DFT results

Within HSE06, tetragonal sodium aluminate (space group I-42d) is found to have a V/N of 12.2 Å³/atom.

tetragonal Sc₄NbV₃Si₄ (space group I-42m) was studied in PBEsol, where its V/N equals 16.6 Å³/atom.

Cs3K2AgSb2 (space group R-3m) (-3% biaxial strain in the (0001) plane) was studied in PBEsol, where its V/N equals 38.0 Å³/atom.

trigonal BaSrCu₂Zn₂ (space group P-3m1) was studied in r2SCAN+SOC, where its V/N equals 24.9 Å³/atom.

Within HSE06, rhombohedral Rb₂CdSnCl₆ (space group R-3) is found to have a V/N of 30.9 Å³/atom.

NiRh2 (space group Immm) was studied in r2SCAN, where its V/N equals 12.7 Å³/atom.

orthorhombic K₂PdO₂ (space group Immm) was studied in r2SCAN, where its V/N equals 16.2 Å³/atom.

tetragonal Cu₂HgPbS₄ (space group I-42m) (pressure: 2 GPa) was studied in SevenNet-0 (machine-learned potential), where its V/N equals 22.2 Å³/atom.